Computed values

| Compound | Space group | Case | Theory | Remark | Result |
|---|---|---|---|---|---|
| Al grown pseudomorphically on clean WC(0001) with W termination | - | 1 monolayer | r2SCAN+rVV10 | - | work function Φ 4.33 eV; d_min between first-ML atoms and substrate W 2.80 Å; Bader charge per atom in the first layer 0.36 e; abs(μ_spin) per atom (Hirshfeld, top layer) 0.22 μ_B |
| Al/Sc-terminated Al3Sc(111) with adsorbed Sc(C2H5)Cl2 | - | - | rev-vdW-DF2 | - | shortest Sc–Al bond length between adsorbate and surface 2.81 Å; shortest Sc_ads–Sc_surf distance 3.55 Å; shortest C–Sc bond length between adsorbate and surface 2.58 Å; shortest H–Sc bond length between adsorbate and surface 2.24 Å; shortest Cl–Sc bond length between adsorbate and surface 2.57 Å; longest scandium-carbon bond length in the adsorbate 2.71 Å |
| pristine (0001) facet of α-phase Al2O3 | - | surface Al atom (bonded to 3 O, and to Cl of the adsorbate; 0.5 Å above the adsorbate-free surface's top heavy atom; one of 2 alike) beside the adsorbed product of the step HfCl3* → HfCl2* + Cl* (earlier: HfCl4 dissociates at its bond to Cl), coverage 0.73 per nm² | r2SCAN ΔSCF on r2SCAN+rVV10 geometries | its lab check passed, but had no case like this; its calibration, in a metal, may not carry over; the product may have lower forms | Al 2p3/2 core ionization energy (relative to the vacuum level of the surface with no adsorbate, calibrated using one experimental peak) 77.99 eV |
| gas-phase reaction SiMe3F → SiMe2F + Me | - | - | a collision-limit estimate on r2SCAN-D4//PBE0-D3(BJ) | not checked against measurements | common logarithm of an upper bound on the high-pressure-limit rate constant in s⁻¹ at 200 °C -21.6; common logarithm of an upper bound on the high-pressure-limit rate constant in s⁻¹ at 300 °C -14.6; common logarithm of an upper bound on the high-pressure-limit rate constant in s⁻¹ at 400 °C -9.6 |
| dissociation of adsorbed N2O into adsorbed NO and N on Ni(111) | - | - | harmonic transition-state theory on rev-vdW-DF2 | this method missed its lab check on barriers | 200 °C forward rate constant, log10(k/s⁻¹) 9.8; 300 °C forward rate constant, log10(k/s⁻¹) 10.4; 400 °C forward rate constant, log10(k/s⁻¹) 10.9; common logarithm of the rate constant of the back reaction in s⁻¹ per site, at 300 °C and unit coverages -3.8; log10 of the fraction of gas-phase collisions with the surface that lead to reaction at 300 °C -0.9 |
| SiO2 on the {0001} faces of 4H-SiC (structural model 3) | - | added C atom (bonded to 1 O at 1.36 Å, 1 C at 1.45 Å and 1 Si at 1.95 Å; 0.4 Å into the amorphous SiO2 from the interface at the C face (000-1) of 4H-SiC) at interstitial C (charge -1; spin moment 1 μB; 0.4 Å into the amorphous SiO2 from the interface at the C face (000-1) of 4H-SiC) in a stack | PBEsol ΔSCF on HSE06 geometries | atoms' shifts narrowly missed their lab check; one small model of the interface; the mean of any spin-split line; a lower structure may be missing; includes this model's interface dipole | C 1s binding energy shift with respect to the average in the interior of defect-free 4H-SiC 1.40 eV |
| the reaction acac* → CH3C(O)CHC(CH2)O* + H* on Co/Si-terminated CoSi(100) | - | acac: acetylacetonate | optB88-vdW//rev-vdW-DF2 | the same calculation in rev-vdW-DF2 missed its lab check | activation barrier relative to the adsorbed reactant 0.71 eV |
| bare AlN(10-10) | - | Cl atom (bonded to Al, and to Al of the surface) of intact adsorbed AlMe2Cl, coverage 1.08 per nm² | r2SCAN ΔSCF on r2SCAN+rVV10 geometries | its lab check passed, but had no case like this; at best metastable, as a reacted form is lower | Cl 2p3/2 core ionization energy (relative to the vacuum level of the surface with no adsorbate, calibrated using one experimental peak) 204.83 eV |
| one Br atom filling a monovacancy 3.0 Å beneath the Mo(100) surface | - | - | RPBE on rescaled rev-vdW-DF2 geometries | the same calculation in rev-vdW-DF2 missed its lab check on pure metals | substitution energy of Br for Mo (Br referenced to gas-phase HBr minus ½ H2, Mo to solid Mo) 3.92 eV; impurity segregation energy, E(this site) − E(same site type 4.6 Å deep) -0.70 eV |
| amorphous In-Ga-Zn oxide (In:Ga:Zn = 10:1:1) | - | In atom (bonded to 4 O; to 6 O without the defect; 2.49 Å from the defect) at interstitial H (charge -1; as a hydroxyl; nearest metals In at 2.4 Å, In at 2.5 Å, In at 2.6 Å, In at 2.7 Å and In at 2.9 Å) | HSE06 on r2SCAN geometries | such values missed their lab check, which had only other elements; a learned potential made the glass; the structure isn't a minimum in HSE06; it may ionize in a larger cell; metals trap two of the electrons, and in HSE06 such forms are almost never as stable as charge +1; includes a lasting rearrangement of the glass | ¹¹⁵In quadrupolar coupling constant C_Q 120 MHz |
| rutile titania | P42/mnm | substitutional Ni impurity at the Ti site | DFT-HSE06 | this charge state isn't settled | minimum Ni–O interatomic distance in charge state 0 1.88 Å; off-center displacement of Ni (charge state 0) 0.00 Å; minimum Ni–O interatomic distance in charge state -1 1.91 Å; off-center displacement of Ni (charge state -1) 0.00 Å; minimum Ni–O interatomic distance in charge state -2 2.05 Å; off-center displacement of Ni (charge state -2) 0.00 Å |
| gaseous Ti(iBu)4 | - | - | PBE0-D3(BJ) | - | Ti-C bond length (central atom to ligand) 2.074 Å; partial charge on the central Ti from IAO population analysis 1.38 e; net atomic charge of the central titanium atom by Bader partitioning 1.92 e |